First-principles data

Cu2MgRh4S8 (R-3m) by r2SCAN -> electronic dielectric constant 15.1, ionic part of the relative permittivity 5.98, optical refractive index 3.89, Δn 0.056, electronic zero-frequency reflectivity R(0) 0.349, high-frequency polarizability α∞ 48.8 Å³ per formula unit
SrV4O10 (Cm) by HSE06 -> electronic dielectric constant 6.68, optical refractive index 2.59, Δn 1.490, electronic zero-frequency reflectivity R(0) 0.196, high-frequency polarizability α∞ 30.1 Å³ per formula unit
Zn2Ti3O8 (P63mc) by r2SCAN (remark: has imaginary modes) -> electronic dielectric constant 5.25, optical refractive index 2.29, Δn 0.384, electronic zero-frequency reflectivity R(0) 0.154, high-frequency polarizability α∞ 19.8 Å³ per formula unit, max. polar LO freq. 737 cm⁻¹
Rb3H6TeO6Cl3 (No. 167) by HSE06 -> electronic dielectric constant 2.37, optical refractive index 1.54, Δn 0.013, electronic zero-frequency reflectivity R(0) 0.045, high-frequency polarizability α∞ 24.3 Å³ per formula unit
BaAgScTe2Se (No. 63) by r2SCAN and r2SCAN+rVV10 (remark: has imaginary modes) -> electronic dielectric constant 8.82, optical refractive index 2.97, Δn 0.247, electronic zero-frequency reflectivity R(0) 0.246, high-frequency polarizability α∞ 29.4 Å³ per formula unit, max. polar LO freq. 237 cm⁻¹
titanium tribromide (No. 2) by r2SCAN+U+rVV10 and HSE06 -> electronic dielectric constant 4.06, ionic part of the relative permittivity 2.70, optical refractive index 2.01, Δn 0.239, electronic zero-frequency reflectivity R(0) 0.113, high-frequency polarizability α∞ 13.8 Å³ per formula unit
alpha-MnMoO4 (C2/m) by HSE06 -> electronic dielectric constant 3.65, optical refractive index 1.91, Δn 0.087, electronic zero-frequency reflectivity R(0) 0.098, high-frequency polarizability α∞ 9.66 Å³ per formula unit; vs expt.: refractive index = 2.11 (mean index, strongly birefringent)
UO2(IO3)2 (P21/c) by r2SCAN -> electronic dielectric constant 4.20, ionic part of the relative permittivity 9.25, optical refractive index 2.05, Δn 0.291, electronic zero-frequency reflectivity R(0) 0.119, high-frequency polarizability α∞ 22.1 Å³ per formula unit
gamma-cobalt(II) orthosilicate by HSE06 -> electronic dielectric constant 3.79, optical refractive index 1.95, Δn 0.000, electronic zero-frequency reflectivity R(0) 0.103, high-frequency polarizability α∞ 7.79 Å³ per formula unit; vs expt.: Co2SiO4 (beta (modified spinel), Imma): refractive index = 1.93 (at 589 nm, middle principal value)
KIO3 (R3) by HSE06 -> electronic dielectric constant 3.11, optical refractive index 1.76, Δn 0.118, electronic zero-frequency reflectivity R(0) 0.076, high-frequency polarizability α∞ 8.77 Å³ per formula unit; vs expt.: KIO3 (triclinic, P1): refractive index = 1.828 (single crystal, at 500 nm, middle principal value)
GeRuS (No. 31) by r2SCAN -> electronic dielectric constant 18.3, ionic part of the relative permittivity 10.1, optical refractive index 4.28, Δn 0.501, electronic zero-frequency reflectivity R(0) 0.386, high-frequency polarizability α∞ 9.73 Å³ per formula unit
In3GaP4 (P-43m) by r2SCAN -> electronic dielectric constant 9.72, ionic part of the relative permittivity 2.82, optical refractive index 3.12, Δn 0.000, electronic zero-frequency reflectivity R(0) 0.265, high-frequency polarizability α∞ 34.5 Å³ per formula unit
CuSnF5 (C2/c) by HSE06 -> electronic dielectric constant 2.82, optical refractive index 1.68, Δn 0.097, electronic zero-frequency reflectivity R(0) 0.064, high-frequency polarizability α∞ 9.32 Å³ per formula unit
Ba2TiOF6 (Cc) by r2SCAN -> electronic dielectric constant 2.74, ionic part of the relative permittivity 9.20, optical refractive index 1.66, Δn 0.151, electronic zero-frequency reflectivity R(0) 0.061, high-frequency polarizability α∞ 13.5 Å³ per formula unit
FeSbO2F2 (No. 15) by r2SCAN+U and PBEsol+U -> electronic dielectric constant 5.47, ionic part of the relative permittivity 14.0, optical refractive index 2.34, Δn 0.572, electronic zero-frequency reflectivity R(0) 0.161, high-frequency polarizability α∞ 11.4 Å³ per formula unit
NiFeO(PO4) (No. 62) by HSE06 -> electronic dielectric constant 3.84, optical refractive index 1.96, Δn 0.178, electronic zero-frequency reflectivity R(0) 0.105, high-frequency polarizability α∞ 10.0 Å³ per formula unit
BaAu2SnSe3S (No. 1) by HSE06 -> electronic dielectric constant 6.65, optical refractive index 2.58, Δn 0.357, electronic zero-frequency reflectivity R(0) 0.195, high-frequency polarizability α∞ 35.0 Å³ per formula unit
Pb2TiO4 (No. 62) by HSE06 -> electronic dielectric constant 4.52, optical refractive index 2.13, Δn 0.099, electronic zero-frequency reflectivity R(0) 0.130, high-frequency polarizability α∞ 16.1 Å³ per formula unit
As2Te2O9 (Cc) by HSE06 -> electronic dielectric constant 3.79, optical refractive index 1.95, Δn 0.145, electronic zero-frequency reflectivity R(0) 0.103, high-frequency polarizability α∞ 21.6 Å³ per formula unit
Cu2CdGeSe2S2 (No. 42) by HSE06 -> electronic dielectric constant 7.49, optical refractive index 2.74, Δn 0.115, electronic zero-frequency reflectivity R(0) 0.216, high-frequency polarizability α∞ 27.9 Å³ per formula unit
Ba2PdPtO6 (No. 164) by HSE06 -> electronic dielectric constant 4.80, optical refractive index 2.19, Δn 0.615, electronic zero-frequency reflectivity R(0) 0.139, high-frequency polarizability α∞ 20.1 Å³ per formula unit
Cs2PdI2Cl4 (I4/mmm) by HSE06 -> electronic dielectric constant 5.93, optical refractive index 2.43, Δn 1.334, electronic zero-frequency reflectivity R(0) 0.174, high-frequency polarizability α∞ 42.7 Å³ per formula unit
CrTiF6 (No. 12) by r2SCAN+U and HSE06 (remark: has imaginary modes) -> electronic dielectric constant 2.47, optical refractive index 1.57, Δn 0.044, electronic zero-frequency reflectivity R(0) 0.049, high-frequency polarizability α∞ 8.27 Å³ per formula unit, max. polar LO freq. 718 cm⁻¹
La4MnOSe6 (No. 186) by r2SCAN and HSE06 -> electronic dielectric constant 7.32, ionic part of the relative permittivity 15.6, optical refractive index 2.71, Δn 0.028, electronic zero-frequency reflectivity R(0) 0.212, high-frequency polarizability α∞ 48.0 Å³ per formula unit